Within r2SCAN+rVV10, an O atom (in C9H21O3Ti; bonded to C and Ti; one of 2 alike) of the adsorbed product of the step O-H* + Ti(OiPr)4 → O-Ti(OiPr)3* + iPrOH on hydroxylated m-HfO2(-111) with 2.3 terminal OH, 2.3 bridging OH and 2.3 H2O per nm² (θ = 0.76 nm⁻²) (remark: the product may have lower forms) is found to have a r(O-C) of 1.42 Å, a r(O-Ti) of 1.80 Å and a vertical distance above the highest heavy atom of the adsorbate-free surface of 1.5 Å.
A surface Al atom (bonded to 4 O, and to N of the adsorbate; 1.6 Å below the adsorbate-free surface's top heavy atom) beside intact adsorbed aniline on hydroxylated α-Al2O3(0001) substrate with 5.1 × 10¹⁴ terminal and 5.1 × 10¹⁴ bridging OH groups per cm² (θ = 0.73 nm⁻²) was studied in r2SCAN on r2SCAN+rVV10 geometries (remark: at best metastable, as a reacted form is lower; a bond of the surface opens), where its Bader effective charge of aluminum in the ground state equals 2.49 e and its Al Bader charge (core-hole state, incl. hole charge) equals 2.92 e.
Within RPBE ΔSCF on r2SCAN+rVV10 geometries, a C atom (bonded to 3 H and Al; one of 2 alike) of intact adsorbed AlHMe2 on H/Ru(0001) (1 ML, fcc hollow) (θ = 0.99 nm⁻²) (remark: not checked against measurements; a bond of the surface opens) is found to have a core-level C 1s binding-energy shift (relative to C bonded to 3 H and Al in gaseous AlHMe2, after adding the adsorbate-free surface's work function) of -1.91 eV.
Within HSE06 ΔSCF on r2SCAN+rVV10 geometries, an N atom (in C9H17N2O3Ti; bonded to 2 C and Ti; one of 2 alike) of the adsorbed product of the step O-Ti(C5H5)(NMe2)2* + O3 → O-Ti(NMe2)2(C5H5O3)* (earlier: TiCp(NMe2)3 binds at O-H and loses NMe2 as HNMe2) on (101)-oriented α-cristobalite SiO2 with a single-silanol surface concentration of 4.9 × 10¹⁴ cm⁻² (θ = 0.61 nm⁻²) (remark: its lab check passed, but had no case like this; the product may have lower forms) is found to have a N 1s binding energy (referenced to the vacuum level of the adsorbate-free surface, calibrated to one measured line) of 403.80 eV.